* Cd5Se2Te3 in R3m, +1.12% shear strain between [1-100] and [11-20]: PET-OMAD-S (machine-learned potential) ΔE vs. the undeformed cell 0.171 meV atom⁻¹, shear stress τ 0.168 GPa
* MnFe2Co2 in Fmmm, +0.75% biaxial strain in the (001) plane: PBEsol (remark: doubtful) ΔE vs. the undeformed cell 1.346 meV atom⁻¹